We ran r²SCAN on the C_Si–P_Si pair in beta-silicon nitride in P63/m (charge state +1) (remark: such values missed their lab check) and found that its initial-state N 1s core-level binding energy shift relative to the pristine crystal for an atom 3.3 Å from the defect center is 0.81 eV, its initial-state Si 2p core-level binding energy shift relative to the pristine crystal for an atom 3.4 Å from the defect center is 0.60 eV and its initial-state contribution to the Si 2p XPS binding-energy shift from the pristine crystal, averaged over 2 atoms 4.2 Å from the defect centre is 0.63 eV.
We ran r²SCAN on the F_N–Ge_Ga pair in wurtzite gallium nitride in P63mc (charge state +1) (remark: such values missed their lab check) and found that its initial-state contribution to the N 1s XPS binding-energy shift from the pristine crystal, averaged over 2 atoms 2.8 Å from the defect centre is 0.49 eV, its initial-state N 1s core-level binding energy shift relative to the pristine crystal for an atom 2.9 Å from the defect center is 0.41 eV, its initial-state N 1s core-level binding energy shift relative to the pristine crystal for an atom 3.1 Å from the defect center is 0.63 eV, its initial-state contribution to the N 1s XPS binding-energy shift from the pristine crystal, averaged over 4 atoms 3.2 Å from the defect centre is 0.61 eV, its initial-state contribution to the N 1s XPS binding-energy shift from the pristine crystal, averaged over 2 atoms 3.5 Å from the defect centre is 0.44 eV and its initial-state contribution to the N 1s XPS binding-energy shift from the pristine crystal, averaged over 2 atoms 3.7 Å from the defect centre is 0.34 eV.
We ran r²SCAN on the N_O–N_O pair in sinoite (disilicon dinitride oxide) (charge state 0) (remark: such values missed their lab check) and found that its initial-state contribution to the N 1s XPS binding-energy shift from the pristine crystal, averaged over 2 atoms 4.0 Å from the defect centre is 0.28 eV and its initial-state contribution to the O 1s XPS binding-energy shift from the pristine crystal, averaged over 2 atoms 5.0 Å from the defect centre is -0.38 eV.
When the Ga_Al–H_i pair in wurtzite aluminum nitride in P63mc (charge state +1) is calculated with r²SCAN (remark: such values missed their lab check), the initial-state N 1s core-level binding energy shift relative to the pristine crystal for an atom 4.8 Å from the defect center is 1.38 eV.